When LiGdBr4 (lithium gadolinium bromide) (space group I4_1/a, No. 88) is calculated with r2SCAN+rVV10, the splitting between the highest spin-up and highest spin-down valence states is 0.00 eV.